Simulation summary

With r²SCAN, we obtain for Sc2Nb2C3S (P63/mmc) a net magnetization of 0.00 Bohr magnetons per atom.

Calculations on CrVO4-type TiPO4 (Cmcm) with r²SCAN yield a calculated VBM–CBM gap of 1.04 eV.

With r²SCAN, we obtain for orthorhombic Mn2 Si6 Ti1 (C222) a net magnetization of 0.00 Bohr magnetons per atom.

With r²SCAN, we obtain for cubic Au3 Ir1 Lu4 (Im-3m) a G-modulus of 42 GPa and a Young's modulus of 112 GPa.

Calculations on RbTl2ScF6 (Fm-3m) with r2SCAN+rVV10 yield a ΔH_f of -3.05 eV per atom.

Calculations on KInSn2S6 (P-31m) with GGA-PBE yield a volume per atom of 28.9 Å3/atom.

Calculations on V2ReO6 (P-31m) with r²SCAN yield a bulk modulus of 270 GPa.

Calculations on rhombohedral Ba1 I1 P1 Sr1 (R3m) with r²SCAN yield a net magnetization of 0.00 Bohr magnetons per atom.

With r²SCAN, we obtain for orthorhombic O3 Rh2 (Pbca) a volume per atom of 10.4 Å3/atom.

With r2SCAN+rVV10, we obtain for PtI3Cl (Pc) a ΔH_f of -0.29 eV per atom.

With r²SCAN, we obtain for tetragonal Au3 Zn1 (I4/mmm) a net magnetization of 0.00 Bohr magnetons per atom.

Calculations on inverse trirutile Cr2TeO6 with r²SCAN yield a ΔH_f of -1.89 eV per atom.